{"formula": "AcRhRuO6", "sg": "P312, trigonal", "xc": "r2SCAN meta-GGA", "magnitude of CQ(Ru) [MHz]": 47.6, "highest Ru NQR frequency [MHz]": 13.7, "Vzz(O) [×10²¹ V/m²]": -6.10, "EFG asymmetry parameter η at the O site": 0.61, "magnitude of CQ(O) [MHz]": 3.77, "highest O NQR frequency [MHz]": 1.07}
{"formula": "CuZnSe2", "sg": "P3m1, trigonal", "xc": "r2SCAN meta-GGA", "magnitude of CQ(Zn) [MHz]": 0.584, "highest Zn NQR frequency [MHz]": 0.175}
{"formula": "Na3Li3HgCl8", "sg": "R-3m, rhombohedral", "xc": "r2SCAN meta-GGA", "magnitude of CQ(Li) [MHz]": 0.014, "highest Li NQR frequency [MHz]": 0.007}
{"formula": "Ba2CoPdN", "sg": "P4/mmm, tetragonal", "xc": "r2SCAN meta-GGA", "magnitude of CQ(Co) [MHz]": 18.2, "highest Co NQR frequency [MHz]": 3.90, "Vzz(N) [×10²¹ V/m²]": -2.44, "EFG asymmetry parameter η at the N site": 0.02, "magnitude of CQ(N) [MHz]": 1.21, "highest N NQR frequency [MHz]": 0.911}
{"formula": "Ni4Pd4Cu5", "sg": "I4/m", "xc": "r2SCAN meta-GGA", "magnitude of CQ(Pd) [MHz]": 38.8, "highest Pd NQR frequency [MHz]": 10.8}
{"formula": "Ba4BiInO8", "sg": "Cmmm, orthorhombic", "xc": "r2SCAN meta-GGA", "magnitude of CQ(In) [MHz]": 253, "highest In NQR frequency [MHz]": 42.1}
{"formula": "Sr2PdPt4Ga3", "sg": "P-4m2", "xc": "r2SCAN meta-GGA", "magnitude of CQ(Pd) [MHz]": 15.5, "highest Pd NQR frequency [MHz]": 4.65}
{"formula": "AlCrSnO6", "sg": "P42nm, tetragonal", "xc": "r2SCAN+U", "magnitude of CQ(Cr) [MHz]": 27.2, "highest Cr NQR frequency [MHz]": 13.7, "Vzz(Sn) [×10²¹ V/m²]": 5.64, "EFG asymmetry parameter η at the Sn site": 0.20}